DFT results

With DFT-r2SCAN, we obtain for beta-pyrochlore CsOs2O6 (+3% (001) biaxial strain, out-of-plane dimension fixed) an average nearest-neighbour interatomic distance of 2.080 Å, a shortest Os–neighbor distance in the first coordination shell of 1.935 Å and a first-shell Os bond distance (max.) of 1.959 Å. Calculations on ordered Ga0.8Al0.2As [I-4m2, #119] (in the Ga4AlP5 lattice) with DFT-PBE yield an average nearest-neighbour interatomic distance of 2.383 Å and a ⟨d_NN⟩ (As site, 4-fold coordination) of 2.385 Å. Calculations on PbHgSSe [P4/mmm, #123] (in the PbCdSSe lattice) with DFT-PBEsol yield an average nearest-neighbour interatomic distance of 2.865 Å and a ⟨d_NN⟩ (Hg site, 6-fold coordination) of 2.882 Å. Calculations on TiSiO4 [P2_1/c, #14] (in the SnSiO4 lattice) with DFT-r2SCAN yield an average nearest-neighbour interatomic distance of 1.844 Å and a ⟨d_NN⟩ (Ti site, 6-fold coordination) of 2.002 Å.